ScGaS3 (scandium gallium sulfide) (Cmc2_1)
functional: AMSET without the carriers' screening of phonons (r²SCAN's bands fitted to HSE06's, with spin-orbit coupling)
fraction of electron scattering due to polar phonons in the pure crystal at 900 K: 99 %
thermoelectric power factor (PF) anisotropy ratio, best/worst axis, with electron doping optimised for the best axis (AMSET, T = 900 K): 75.1
AMSET power factor at 900 K and optimal electron doping along the most favourable axis: 17.3 μW/(cm K²)
electrical conductivity at an electron concentration of 10¹⁹ cm⁻³ and 900 K (AMSET): 8 S/cm
μn from AMSET at 900 K and 10¹⁹ electrons/cm³: 5 cm²/(V s)

Y10Sn3Te3 (yttrium tin telluride) (P-62m)
functional: r²SCAN+rVV10
Ep,mid/Ep,max of the three principal plasma energies: 0.70
solar absorptivity of a planar surface: 53 %
daylight transmittance at a film thickness of 10 nm: 33 %
quasi-static Q_LSPR (−ε1/ε2) at 633 nm: 0.00
reflectance (633 nm): 46 %
polarization contrast in reflectance at 633 nm: 1 points